[r²SCAN+rVV10] trigonal CdBi₄Se₇ (space group P-3m1): CBM effective mass = 0.18 m₀
[r²SCAN] Co3Ru (space group P-6m2): logarithmic volume derivative of the magnetic moment = 0.71, modulus of hydrostatic compression = 242 GPa
[r²SCAN] tetragonal PtNi₁₂Sb₃ (space group P4/mmm): V/N = 12.4 Å^3/atom
[HSE06] triclinic C₉H₁₀CoO₉ (space group P-1): computed bandgap = 3.68 eV
[r²SCAN] orthorhombic Lu₂SrS₄ (space group Pnma): electron density-of-states effective mass = 0.55 m₀, effective density of states for electrons at T = 300 K = 1e+19 per cm³, gap to the next-higher conduction band = 0.34 eV, effective mass of a hole (m*_h) = 0.87 m₀, m*_DOS,h = 1.3 m₀, VB effective density of states at 300 K = 3.9e+19 per cm³
[r²SCAN] triclinic TcNa₄O₅ (space group P-1): energy above the hull (EAH) = 0.0 meV/atom, energy of cohesion = 4.25 eV atom⁻¹, mass per unit volume = 3.83 g/cm3
[r²SCAN] cubic CuPdMgY (space group F-43m): bulk modulus B_0 = 85 GPa
[r²SCAN] rhombohedral Au₃Ca₄ (space group R-3m): resistivity × MFP, worst axis = 19.9 ×10⁻¹⁶ Ω m²